Calculated properties

Calculations on the reactant complex of the gas-phase reaction HfI4 + cyclo[OSiH2OSiH2OSiH2] → Hf(OSiH2OSiH2OSiH2I)I3 (singlet; second reactant: a molecular model of a siloxane ring of three Si; surface modeled: silica) with ωB97X-D3(BJ) yield a S_rel (298 K, 1 bar, separated reactants as zero) of -160.0 J/(mol K) and a Σq_Hirshfeld (atoms of reactant 1) of -0.04 e.